r2SCAN with semicore states run on amorphous InGaZnO4 of low density (4.75 g/cm³), O atom (bonded to 1 In and 3 Ga at 1.92 to 2.51 Å), defect-free, quenched sample 1 (remark: such values missed their lab check; a learned potential made the glass) finished: ¹⁷O quadrupole coupling constant (C_Q) = 3.50 MHz